First-principles data

formula; symmetry; functional; V/N [Å^3/atom]
BeNa2GeO4; I-4; DFT-r2SCAN; 11.1